First-principles data

Cs2AgTlCl5F (I4mm) by r²SCAN (remark: doubtful: the cell and its end members may not have kept one structure) -> alloy formation enthalpy from the Fm-3m parent compounds Cs2AgTlF6 and Cs2AgTlCl6 17.67 meV per atom
Cs2AgTlCl2F4 (I4/mmm) by r²SCANh (remark: doubtful: the cell and its end members may not have kept one structure) -> alloy formation enthalpy from the Fm-3m parent compounds Cs2AgTlF6 and Cs2AgTlCl6 53.80 meV per atom